Simulation summary

Q: What does HSE06 hybrid DFT give for a Sr_{Hf} center in monoclinic hafnium oxide in P2_1/c, No. 14 (charge -1, spin 1/2, about C1 symmetry, nucleus: Hf with 7 O at 2.02 to 2.43 Å, 2.02 Å from the atom with the most spin) (remark: this charge is never the stable one; the isotropic part lacks core polarization)?
A: The ¹⁷⁷Hf HFC principal value Aii (lowest in magnitude) is -23.1 MHz, the principal component of A(¹⁷⁷Hf) with the second-largest magnitude is -24.0 MHz and the ¹⁷⁷Hf principal hyperfine coupling constant (largest in magnitude) is -26.2 MHz.